Computed values

When BiCuHgS3 in Pc is calculated with PBE with spin-orbit coupling, the split-off energy of the valence edge in PBE is 0.221 eV, the spin-splitting energy at the top of the valence band at the PBE level is 16 meV, the valence-band-edge Rashba constant from DFT-PBE is 0.20 eV Å, the share of the valence edge's spins on one axis in PBE is 91 % and the CBM spin splitting (PBE) is 91 meV.